Computed values

[DFT-r2SCAN] ZrTiSi2 (space group Pmc21), neutral Ti vacancy, 32-atom cell: electronic density of states near the Fermi level (within about 0.4 eV) = 0.416 states/eV per atom
[rev-vdW-DF2] alpha-SnO (space group #129): electronic density of states near the Fermi level (within about 0.4 eV) = 0.031 states/eV per atom